{"compound": "YbPdIr", "space_group": "Imma", "method": "SevenNet-l3i5 (machine-learned potential)", "Voigt–Reuss–Hill shear modulus [GPa]": 46.24, "Young's modulus E in the Hill approximation [GPa]": 125.5, "ω_max(Γ) of the simulation cell [1/cm]": 262.7, "Poisson's ratio from the Hill-averaged bulk and shear moduli": 0.356, "polycrystalline longitudinal sound velocity [km s⁻¹]": 3.806, "polycrystalline transverse sound velocity [km s⁻¹]": 1.797}
{"compound": "Mg2Cd3S5", "space_group": "R3m", "system": "neutral sulfur vacancy defect (Vac_S) (site 5 of 5), 30-site supercell", "method": "r2SCAN", "average displacement of first-nearest-neighbor atoms away from the defect site [Å]": -0.224, "largest displacement of a host atom [Å]": 0.782}
{"compound": "AuCu2Sn3", "space_group": "R-3", "system": "(11-20) surface plane, 10.9 Å thick layer", "method": "HSEsol", "work function [eV]": 4.42}
{"compound": "InAl2PAs2", "space_group": "P3m1", "system": "mercury substitutional on aluminum (Hg_Al) (site 4 of 4), 1 out of 16", "method": "r2SCAN", "unit-cell parameter a [Å]": 4.051, "c [Å]": 20.23, "average bond length at the dopant site (4 nearest neighbors) [Å]": 2.566, "per-atom volume change ΔV/V0 [%]": 0.676}
{"compound": "B20 CoSi", "space_group": "P213", "system": "V substituting for Co, 1 in 16", "method": "r2SCAN", "remark": "doubtful: the moment doesn't fit the electron count, so bands are partly filled on this k-mesh", "M_tot per cell [μB]": 3.782, "maximum site-projected spin moment [μB]": 1.415}
{"compound": "Ta2Nb4CN5", "space_group": "C2/m", "system": "neutral niobium vacancy defect (Vac_Nb) (next to 6 N), 36-atom host supercell, chemical potentials taken from the elemental phases", "method": "OFR2", "remark": "doubtful: it includes the strain energy of another functional's geometry", "defect formation enthalpy ΔHf [eV]": 2.26}
{"compound": "NaIrS2", "space_group": "P-3m1", "method": "PBEsol", "bulk modulus K [GPa]": 78}
{"compound": "YSc2Pd3", "space_group": "P4/mmm", "system": "(110) surface plane, 9.4 Å thick layer", "method": "HSEsol", "electronic DOS in a window of about ±0.2 eV centered on the Fermi energy [states/eV per atom]": 0.443}
{"compound": "CuIn3P2S2", "space_group": "P-4m2", "system": "Bi substituting for S, 1 in 8", "method": "r2SCAN+rVV10", "substitution energy [eV]": 2.34}
{"compound": "OsRuP4", "space_group": "P2/m", "method": "HSE06", "average electron effective mass [m_e]": 0.65}
{"compound": "Co3NiAg2Al15", "space_group": "Cm", "method": "MACE-MPA-0 (machine-learned potential)", "volume [Å³/atom]": 14.9}
{"compound": "Au5Ag", "space_group": "P-62m", "system": "(10-10) surface plane, 12.9 Å thick layer", "method": "EAM (force field)", "surface energy σ [J m-2]": 1.21}
{"compound": "CdHg2Te3", "space_group": "Pm", "system": "bismuth substitutional on cadmium (Bi_Cd) (site 1 of 2), 1 out of 4", "method": "PET-OMAD-S (machine-learned potential)", "substitution energy [eV]": 1.10}
{"compound": "Y4PdZn2Al", "space_group": "R-3m", "system": "(10-10) surface, 5.7 Å film", "method": "LDA", "electronic DOS in a window of about ±0.2 eV centered on the Fermi energy [states/eV per atom]": 0.817}
{"compound": "wurtzite-kesterite Ag2ZnSiS4", "system": "bismuth substitutional on sulfur (Bi_S) (site 4 of 4), 1 out of 16", "method": "PBEsol+D3(BJ)", "computed gap between the highest occupied and lowest unoccupied levels [eV]": 0.241}
{"compound": "ZrMoSe3Te", "space_group": "P3m1", "system": "antimony substitutional on selenium (Sb_Se) (site 2 of 3), 1 out of 12", "method": "r2SCAN+rVV10", "substitution energy [eV]": 1.56}
{"compound": "Y2CuZnAs2O2", "space_group": "P-4m2", "system": "neutral Cu-on-Y antisite, 32-atom cell, from the pure elements", "method": "PBEsol", "defect formation enthalpy ΔHf [eV]": 7.49}
{"compound": "MgNbRuAl", "space_group": "F-43m", "method": "PBEsol", "computed direct band gap [eV]": 0.947}
{"compound": "Ti5Ge3", "space_group": "P6_3/mcm", "system": "sodium substitutional on titanium (Na_Ti) (8-fold site), 1 out of 20", "method": "HSE06", "substitution energy [eV]": 3.17}
{"compound": "Ti2CoAl", "space_group": "Cm", "method": "r2SCAN", "electronic DOS in a window of about ±0.4 eV centered on the Fermi energy [states/eV per atom]": 0.862, "spin polarization P close to the Fermi level [%]": -10.61, "maximum site-projected spin moment [μB]": 1.034}
{"compound": "Rb2Co2NiS4", "space_group": "Fmmm", "system": "(110) surface plane, 9.8 Å thick layer", "method": "PBEsol", "work function [eV]": 3.49}
{"compound": "Hf4RhCu", "space_group": "P4/mmm", "system": "(110) surface plane, 9.0 Å thick layer", "method": "PET-OMAD-S (machine-learned potential)", "surface energy σ [J m-2]": 1.78}
{"compound": "CdP2", "space_group": "Pna21", "system": "Fe substituting for Cd, 1 in 8", "method": "r2SCAN", "M_tot per cell [μB]": 4, "maximum site-projected spin moment [μB]": 3.293}
{"compound": "Sr2TaNbO6", "space_group": "P4/mmm", "system": "neutral antisite niobium on the strontium sublattice (Nb_Sr), 40-atom host supercell, chemical potentials taken from the elemental phases", "method": "PBEsol", "defect formation enthalpy ΔHf [eV]": 4.87}
{"compound": "Mg3ZnO4", "space_group": "P4/nmm", "system": "(100) surface, 6.0 Å film", "method": "vdW-DF3-opt2", "valence band maximum below the vacuum level [eV]": 4.88}
{"compound": "Ag2Cu7Al3", "space_group": "Imm2", "method": "PBEsol", "bulk modulus K [GPa]": 143}
{"compound": "TiGeO4", "space_group": "I4_1md", "system": "neutral titanium vacancy defect (Vac_Ti), 48-site supercell", "method": "WC", "remark": "doubtful: the moment doesn't fit the electron count, so bands are partly filled on this k-mesh", "computed largest gap near EF [eV]": 1.346, "computed gap between the highest occupied and lowest unoccupied levels [eV]": 0.000}
{"compound": "RuPtP", "space_group": "F-43m", "system": "(110) surface plane, 3.9 Å thick layer", "method": "r2SCAN", "surface energy σ [J m-2]": 1.91}
{"compound": "CoAlSi", "space_group": "F-43m", "system": "Ga substituting for Co, 1 in 8", "method": "LDA", "substitution energy [eV]": 1.19}
{"compound": "SnS2", "space_group": "I4_1/amd", "system": "iron substitutional on tin (Fe_Sn), 1 out of 8", "method": "PBEsol", "M_tot per cell [μB]": 2, "maximum site-projected spin moment [μB]": 1.686}
{"compound": "MgZrCo4", "space_group": "F-43m", "system": "neutral antisite zirconium on the cobalt sublattice (Zr_Co), 24-site supercell", "method": "vdW-DF2", "electronic DOS in a window of about ±0.4 eV centered on the Fermi energy [states/eV per atom]": 1.177, "spin polarization P close to the Fermi level [%]": -33.45, "M_tot per cell [μB]": 8.984, "maximum site-projected spin moment [μB]": 0.886}
{"compound": "In3Ga2P4As", "space_group": "I-4m2", "system": "Si substituting for As, 1 in 5", "method": "LDA", "remark": "doubtful", "M_tot per cell [μB]": 0.052, "maximum site-projected spin moment [μB]": 0.004}